Computed values

formula, system, functional, remark, result
"InGaZnO4 (amorphous, low density, 5.24 g/cm³)", "In atom (bonded to 6 O; 3.86 Å from the defect) at an O vacancy (charge +2; the missing O was bonded to 2 In, 1 Ga and 1 Zn; nearest metals Zn at 1.9 Å, Ga at 2.0 Å, In at 2.3 Å, In at 3.1 Å and In at 3.6 Å)", r2SCAN meta-GGA, "such values missed their lab check, which had only other elements; a learned potential made the glass; includes a lasting rearrangement of the glass", ¹¹⁵In nuclear quadrupole coupling constant (C_Q) -200 MHz; asymmetry parameter η of the electric field gradient tensor 0.88
a-InGaZnO (In:Ga:Zn = 3:1:1), "In atom (bonded to 5 O; to 6 O without the defect; 2.49 Å from the defect) at an O vacancy (charge +2; the missing O was bonded to 4 In; nearest metals In at 2.3 Å, In at 2.4 Å, In at 2.5 Å, In at 2.6 Å and In at 3.6 Å)", LAK on r2SCAN geometries, "such values missed their lab check, which had only other elements; a learned potential made the glass", ¹¹⁵In nuclear quadrupole coupling constant (C_Q) 233 MHz
a-InGaZnO (In:Ga:Zn = 4:2:3), "In atom (with a share of the trapped electrons; neighbours O at 2.10, 2.18, 2.21 and 2.37 Å; nearest metal Ga at 3.13 Å; 1.67 Å from the defect) at an O vacancy (charge 0; the missing O was bonded to 2 In, 1 Ga and 1 Zn; nearest metals In at 1.7 Å, Zn at 1.9 Å, In at 2.5 Å, Ga at 2.6 Å and Zn at 3.5 Å)", r2SCAN meta-GGA, "such values missed their lab check, which had only other elements; a learned potential made the glass; it may ionize in a larger cell", ¹¹⁵In nuclear quadrupole coupling constant (C_Q) -230 MHz; asymmetry parameter η of the electric field gradient tensor 0.78
a-InGaZnO (In:Ga:Zn = 10:1:1), "In atom (bonded to 6 O at 2.10 to 2.32 Å) (the lower in coupling of 2 such), defect-free, quenched sample 2", LAK on r2SCAN geometries, "such values missed their lab check, which had only other elements; a learned potential made the glass", ¹¹⁵In nuclear quadrupole coupling constant (C_Q) -161 MHz